Compound; Space group; System; Functional; Remark; Calculated band gap [eV]
potassium rhodium fluoride (KRhF₆); R-3, #148; +2% equibiaxial strain in (10-10), other strain components zero; HSE; doubtful: the cells may differ in a second way, such as a distortion that only some of them made, so their differences needn't come from the stated change; 1.88